[HSEsol] Co4Nb2O9 (P-3c1): formation energy = -2.12 eV/atom